## amorphous InGaZnO4, In atom (bonded to 6 O at 2.11 to 2.40 Å), defect-free, quenched sample 8
r²SCAN with semicore states results
remark: such values missed their lab check, which had only other elements; a learned potential made the glass
QCC C_Q for In-115: 157 MHz